Computed values

Within r²SCAN, ordered In₀.₅GaAl₀.₅O₃ in P1̄ is found to have a D_calc of 5.70 g/cc, an energy above the convex hull of competing phases of 23 meV/atom and a cohesive energy of 5.18 eV per atom.